At the DFT (LDA) level, HgBeZnTe₃ (P3m1, No. 156) shows a mean electron mass of 0.05 m_e.

At the rVV10 level, Lu3ScC2F4 (Cm) (remark: doubtful) shows a mean electron mass of 0.54 m_e.

At the TASK level, ordered NaMgSb₀.₅P₀.₅ (P4/nmm, No. 129) (SL with (m, n) = (2, 2)) shows a mean electron mass of 0.34 m_e.

At the MS-PBEl level, Ga₂AlNP₂ (I-4m2, No. 119) (remark: doubtful: the cell isn't fully relaxed) shows a mean electron mass of 0.18 m_e.

According to DFT (LDA), Ba₄HfSnO₈ (Cmmm, No. 65) has a mean electron mass of 0.51 m_e.

At the r2SCAN+rVV10 level, VGe2I6 (C2/m) shows a mean electron mass of 0.41 m_e.

According to vdW-DF3-opt1, Cs2NaSbSe4 (I-42m) has a mean electron mass of 0.71 m_e.

According to v2-sregTM, InSbS₃ (C2/m, No. 12) has a mean electron mass of 0.46 m_e.

At the DFT (PBEsol) level, Cs3SO4Br (P-43m) shows a mean electron mass of 0.46 m_e.

At the DFT (LDA) level, Cs₂Mg₂CuAgSe₄ (C2/m, No. 12) shows a mean electron mass of 0.35 m_e.

At the hybrid DFT (HSE06) level, ordered In₀.₈Ga₀.₂P₀.₈As₀.₂ (Imm2, No. 44) shows a mean electron mass of 0.08 m_e.

According to rev-vdW-DF2, half-Heusler HfPtGe (F-43m, No. 216) has a mean electron mass of 0.26 m_e.

At the DFT (r2SCAN) level, Li₃PSe₃S (Cm, No. 8) (remark: doubtful) shows a mean electron mass of 1.11 m_e.

At the rVV10 level, SnGeBi₂Te₅ (R3m, No. 160) (remark: doubtful: the gap is so narrow that the bands may be inverted) shows a mean electron mass of 0.19 m_e.

According to optB88-vdW, As₄Se₃SCl₄ (Cm, No. 8) has a mean electron mass of 0.52 m_e.

At the AM05 level, Sc2Te3 (R-3c) (remark: doubtful: the gap is so narrow that the bands may be inverted) shows a mean electron mass of 0.61 m_e.